Simulation summary

ScGaO₃ [C2/m], temperature: 300 / r²SCAN / r2SCAN BTE lattice thermal conductivity along c at 300 K 17.94 W/m-K